IrRhCoAl3 (No. 99) was studied in PBEsol+SOC, where its electronic density of states near the Fermi level (within about 0.2 eV) equals 0.292 states/eV per atom, its maximum spin magnetic moment on a single atom equals 0.295 μB and its magnitude of the largest atomic orbital magnetic moment equals 0.011 μB.
Within r2SCAN+SOC, the (11-20) surface of Ba2Au3 (R-3m) (11.9 Å film) is found to have an electronic density of states near the Fermi level (within about 0.2 eV) of 0.510 states/eV per atom.
The (10-10) surface plane of Ba2Ag (No. 164) (12.3 Å film) was studied in TM (remark: doubtful), where its electronic density of states near the Fermi level (within about 0.2 eV) equals 1.072 states/eV per atom.
The (101) surface of FeCo3Ga2 (P4/mmm) (8.1 Å film) was studied in r²SCAN, where its electronic density of states near the Fermi level (within about 0.2 eV) equals 0.428 states/eV per atom and its maximum spin magnetic moment on a single atom equals 3.161 μB.
Within r2SCAN+rVV10, the (100) surface plane of Ti2Mo3 (No. 12) (6.3 Å film) is found to have an electronic density of states near the Fermi level (within about 0.2 eV) of 1.204 states/eV per atom.
Within r²SCAN, the (11-20) surface plane of Pt2NiGe4 (No. 166) (5.9 Å film) is found to have an electronic density of states near the Fermi level (within about 0.2 eV) of 0.480 states/eV per atom.
Within LDA, the (100) surface plane of MgY2Cu2 (No. 127) (7.6 Å film) (remark: doubtful) is found to have an electronic density of states near the Fermi level (within about 0.2 eV) of 0.819 states/eV per atom.
The (110) surface plane of NbMnIrAl (No. 216) (8.6 Å film) was studied in r²SCAN, where its electronic density of states near the Fermi level (within about 0.2 eV) equals 0.437 states/eV per atom, its electron spin polarization in an energy window around EF equals 16.61 % and its maximum spin magnetic moment on a single atom equals 3.995 μB.